Relaxed structures from a DFT study of interstitial H at the Σ5 (310)[001] symmetric tilt grain boundary in fluorite NiSi2

They can include metastable forms and reference structures, such as a clean host or a free molecule. Learned potentials proposed many of the starting structures, and made any amorphous part.

A slab (HNi56Si112), relaxed in r2SCAN with the first 26 atoms held:
169
Lattice="5.3861 8.5162 0 -5.3861 8.5162 0 0 0 37.64" pbc="T T F"
Ni -0.23 6.217 18.13
Ni -0.23 14.733 18.13
Si -4.056 10.479 18.212
Si 1.33 10.479 18.212
Si -1.439 10.577 18.234
Si 3.947 10.577 18.234
Si -1.525 4.531 19.101
Si -1.525 13.046 19.101
Si 1.354 4.805 19.171
Ni -2.628 8.946 19.198
Ni 2.758 8.946 19.198
Si 1.354 13.321 19.171
Ni -4.043 7.02 19.839
Si -1.496 6.996 19.829
Ni 1.343 7.019 19.839
Si 3.89 6.996 19.829
Si 0.082 2.97 19.974
Si 0.082 11.487 19.974
Ni -2.606 5.163 21.07
Ni 2.78 5.162 21.07
Si -3.947 8.991 21.174
Si 1.439 8.991 21.174
Si -1.452 9.127 21.224
Si 3.934 9.127 21.224
Ni 0.034 2.175 22.011
Ni 0.034 10.691 22.011
Si 2.559 12.67 6.521
H -1.416 14.079 6.649
Si 1.366 2.599 7.252
Si -1.564 10.98 7.284
Si 0.865 11.369 7.447
Si -0.988 3.215 7.722
Si -1.007 13.31 7.858
Si 0.79 4.844 8.047
Ni -0.064 1.065 8.212
Ni -0.133 9.496 8.233
Si 1.381 13.942 8.178
Si -4.025 7.853 8.765
Si -1.558 7.834 8.913
Si 1.381 7.898 8.896
Si 3.816 7.922 8.888
Ni -2.747 12.115 9.006
Ni 2.51 12.133 9.061
Ni -0.059 6.221 9.748
Ni -0.208 14.662 9.717
Si -4.128 10.446 9.812
Si -1.486 10.354 9.822
Si 1.221 10.388 9.812
Si 3.899 10.402 9.795
Si -1.447 4.54 10.567
Si 1.223 4.487 10.584
Ni -2.866 8.721 10.708
Si -1.482 13.001 10.653
Si 1.181 13.017 10.654
Ni 2.58 8.807 10.784
Si -4.231 7.034 11.419
Si -1.448 7.036 11.403
Si 1.208 7.079 11.426
Si 3.91 7.064 11.415
Ni -0.109 2.795 11.489
Ni -0.154 11.279 11.508
Ni -2.84 5.39 12.322
Ni 2.552 5.386 12.319
Si -1.503 9.599 12.345
Si -4.181 9.603 12.357
Si 1.209 9.623 12.385
Si 3.93 9.649 12.372
Si -1.484 3.679 13.121
Si 1.228 3.671 13.148
Ni -0.154 7.907 13.161
Si -1.499 12.18 13.153
Si 1.222 12.179 13.15
Ni -0.156 16.413 13.163
Si -1.513 6.245 14.015
Si 1.21 6.247 14.008
Si 3.877 6.243 14.019
Ni -2.825 10.491 14.041
Si 1.216 14.763 14.018
Ni 2.577 10.515 14.052
Ni -0.139 4.534 14.796
Ni -0.139 13.046 14.8
Si -4.189 8.788 14.861
Si -1.469 8.794 14.881
Si 1.202 8.799 14.857
Si 3.913 8.795 14.877
Si -1.458 2.859 15.707
Si 1.207 2.858 15.7
Ni -2.862 7.134 15.73
Ni 2.521 7.135 15.721
Si -1.462 11.364 15.701
Si 1.214 11.381 15.71
Ni -0.099 1.145 16.542
Si -1.499 5.406 16.483
Si 1.179 5.407 16.517
Ni -0.094 9.664 16.544
Si -1.501 13.924 16.484
Si 1.179 13.92 16.52
Ni -2.834 12.256 17.332
Ni 2.555 12.26 17.341
Si -1.475 7.994 17.391
Si 3.908 7.992 17.391
Si -4.135 7.939 17.603
Si 1.25 7.938 17.603
Si -4.003 6.657 22.082
Si 1.383 6.657 22.083
Si -1.302 6.675 22.176
Si 4.083 6.675 22.176
Si -1.335 3.992 22.709
Si 1.429 3.997 22.71
Si -1.335 12.508 22.71
Si 1.429 12.514 22.709
Ni -2.645 8.308 23.073
Ni 2.741 8.307 23.074
Ni 0.05 5.703 23.704
Si -4.002 10.022 23.745
Si 1.383 10.021 23.745
Ni 0.05 14.22 23.704
Si -1.296 10.026 23.768
Si 4.09 10.025 23.768
Si -4.013 7.401 24.64
Si 1.372 7.4 24.641
Ni -2.651 11.721 24.56
Ni 2.735 11.72 24.559
Si -1.278 7.414 24.668
Si 4.108 7.414 24.668
Ni 0.055 0.624 25.442
Si -1.29 4.852 25.392
Si 1.382 4.851 25.398
Ni 0.054 9.14 25.442
Si -1.289 13.369 25.393
Si 1.382 13.367 25.397
Si -1.313 2.315 26.279
Si 1.408 2.315 26.28
Ni -2.649 6.517 26.289
Ni 2.737 6.517 26.29
Si -1.313 10.831 26.28
Si 1.408 10.831 26.279
Ni 0.044 3.99 27.086
Si -3.963 8.266 27.103
Si -1.329 8.266 27.103
Si 1.424 8.266 27.102
Si 4.058 8.266 27.103
Ni 0.045 12.505 27.087
Ni -2.643 9.941 27.924
Ni 2.743 9.942 27.923
Si -1.293 5.67 27.983
Si 1.383 5.669 27.982
Si -1.293 14.186 27.982
Si 1.383 14.186 27.982
Ni 0.045 7.41 28.637
Ni 0.044 15.927 28.638
Si -1.333 3.156 28.884
Si 1.426 3.153 28.878
Si -1.333 11.672 28.884
Si 1.426 11.67 28.878
Ni -2.649 4.891 29.619
Ni 2.737 4.89 29.618
Si -3.996 9.033 29.715
Si -1.296 9.034 29.721
Si 1.39 9.034 29.714
Si 4.09 9.035 29.72
Ni 0.049 2.182 30.316
Ni 0.049 10.698 30.316
Si -1.155 6.488 30.467
Si 1.248 6.486 30.468
Si -1.158 15.004 30.468
Si 1.246 15.002 30.468
Ni -2.648 7.995 31.139
Ni 2.738 7.998 31.139
